Computed values

1. surface-bound SiCl3N(CH3)2 on silicon-terminated tetragonal MoSi2(112): detailed balance with unit sticking on r²SCAN+rVV10//rev-vdW-DF2 (remark: the same calculation in rev-vdW-DF2 missed its lab check on binding energies) log10 k_des (s⁻¹) at 200 °C 8.2, log10 k_des (s⁻¹) at 300 °C 9.9, log10 k_des (s⁻¹) at 400 °C 11.1
2. amorphous InGaZnO4 cooled from the melt at 270 K/ps, In atom (neighbours O at 2.02, 2.08, 2.10, 2.27 and 2.35 Å; nearest metal In at 3.28 Å; 6.81 Å from the defect) at an O vacancy holding one H (charge 0; as H on metal; the missing O was bonded to 2 In and 1 Zn; nearest metals In at 1.8 Å, In at 2.0 Å, In at 2.6 Å, Ga at 3.2 Å and Ga at 3.3 Å): r2SCAN meta-GGA (remark: not checked against measurements; a learned potential made the glass; this method's Ga and In couplings were 30 to 70% too small in two measured radicals; the isotropic part lacks core polarization; this form is never the stable one in HSE06) isotropic ¹¹⁵In HFCC 50.9 MHz, weakest principal hyperfine coupling to the indium-115 nucleus 49.4 MHz, A_mid(¹¹⁵In) (hyperfine principal value of intermediate magnitude) 49.5 MHz, principal ¹¹⁵In hyperfine coupling constant of greatest magnitude 53.6 MHz
3. the gas-phase reaction Y(acnac)3 → Y(acnac)2 + acnac, acnac: 4-methylamino-3-penten-2-onato: ωB97M(2)//PBE0-D3(BJ) (remark: not checked against measurements; the functionals disagree widely) bond dissociation enthalpy, ΔH_298 514.6 kJ/mol
4. zinc blende AsGa, cobalt-on-gallium substitution (Co_Ga), charge state -1, 3 unpaired electrons, free-carrier scattering neglected, defect concentration 1 × 10²⁰ cm⁻³: r²SCAN + T-matrix and Boltzmann transport (remark: this method missed its lab check on dopants that give free carriers; the defect's scattering is probably a little low; leaves out scattering by the defect's spin or reorientation; the change in the bonds probably reaches beyond the atoms calculated) average rate of phonon scattering by defects at 0.5 THz 0.0082 ns⁻¹, average rate of phonon scattering by defects at 1 THz 0.15 ns⁻¹, average rate of phonon scattering by defects at 1.5 THz 1.0 ns⁻¹, average rate of phonon scattering by defects at 2 THz 6.3 ns⁻¹, average rate of phonon scattering by defects at 3 THz 9.7 ns⁻¹, average rate of phonon scattering by defects at 4 THz 2.5 ns⁻¹
5. monoclinic HfO2 (P2_1/c), cadmium-on-hafnium substitution (Cd_Hf), total spin moment of 2 μB in the +2 charge state and 1 μB in the +1 charge state: HSE06 + one-dimensional multiphonon theory (remark: the same atoms are lower as another defect; the carrier changes its orbital on the way; the host also self-traps holes; from an extrapolated curve; such values missed their lab check badly, and real capture can be far faster) direct multiphonon hole capture cross-section at room temperature, charge state +1 8.3e-20 cm², direct multiphonon hole capture cross-section at 150 K, charge state +1 5.2e-22 cm², direct multiphonon hole capture cross-section at 450 K, charge state +1 8.4e-19 cm², direct multiphonon rate coefficient for hole capture at room temperature into the defect with initial charge q = +1 5.5e-13 cm³/s, local Arrhenius activation energy of the cross-section for capturing a hole at charge +1, near 300 K 0.17 eV
6. wurtzite ZnO (11-20) slab model (space group P63mc, 11 cation layers, no substrate), clean surface: r²SCAN+rVV10 (remark: not checked against measurements; the k-mesh can miss a band edge) two-surface average ionization energy (IE) 6.25 eV, E_vac − E_CBM averaged over both faces 4.84 eV, calculated electronic band gap (counting any surface states) 1.41 eV
7. baddeleyite (O2Zr), defect pair of a hydrogen interstitial and a hydrogen interstitial (H_i–H_i), charge -1, spin 1/2, about C1 symmetry, nucleus: Zr with 7 O at 2.08 to 2.26 Å, 3.24 Å from the atom with the most spin: DD-PBE0 on HSE06 geometries (remark: hardly checked against measurements for such a metal; this charge is never the stable one; much of the isotropic part may be the PAW potential's error; the isotropic part is numerically unsure by about 3 MHz; the orbital term is left out, and may be large; the isotropic part lacks core polarization) ⁹¹Zr isotropic hyperfine coupling constant 27.1 MHz
8. LiTaO3 (R3c), LiNbO3-type structure, in shear on (01-12) along [01-1-1], other stresses relaxed: RPBE shear component of the Cauchy stress at an imposed shear strain of 9.6% 6.49 GPa